First-principles data

| compound | symmetry | functional | result |
|---|---|---|---|
| C2H6N2O | P2_12_12_1 | r2SCAN+rVV10 | calculated band gap 4.97 eV |
| C14H8Br2 | C2/c | r2SCAN+rVV10 shifted to the HSE06 gap | refractive index at 589 nm (at 18° from c) 1.62; refractive index at 589 nm (along b) 2.21; refractive index at 589 nm (at 40° from a) 2.45 |